Calculated properties

formula  space group  case  functional  result
tetragonal Au4TiMg(110)  P4/mmm, No. 123  7.2 Å slab  DFT (r2SCAN)  density of states within about 0.2 eV of the Fermi energy 0.773 states/eV per atom
Au2La  -  (110)-oriented slab, ~8 Å thick, outermost Au replaced by Cu  BLYP  density of states within about 0.2 eV of the Fermi energy 0.822 states/eV per atom
tetragonal Ni8P  I4/mmm, No. 139  -  DFT (r2SCAN)  density of states within about 0.2 eV of the Fermi energy 0.880 states/eV per atom; spin polarisation near the Fermi level -51.83 %; highest spin magnetic moment among all atomic sites 0.595 Bohr magnetons
hexagonal Co(11-20)  P6/mmm, No. 191  9.7 Å slab  DFT-PBEsol  density of states within about 0.2 eV of the Fermi energy 0.966 states/eV per atom; spin polarisation near the Fermi level -64.85 %; highest spin magnetic moment among all atomic sites 1.835 Bohr magnetons
MgLaCu2Ga2  P-3m1  (11-20) surface, 8.5 Å film  hybrid DFT (HSE06)  density of states within about 0.2 eV of the Fermi energy 0.593 states/eV per atom
FeNiB2  P21/m  (010) surface, 9.0 Å film  DFT-PBEsol  density of states within about 0.2 eV of the Fermi energy 0.536 states/eV per atom; spin polarisation near the Fermi level -11.04 %; highest spin magnetic moment among all atomic sites 1.234 Bohr magnetons
LaNi4Si2  I4/mcm  (101) surface, 7.7 Å film  r2SCAN+rVV10  density of states within about 0.2 eV of the Fermi energy 0.690 states/eV per atom
trigonal Y3Sb2Te(10-10)  P-3m1, No. 164  11.2 Å slab  BLYP  density of states within about 0.2 eV of the Fermi energy 0.658 states/eV per atom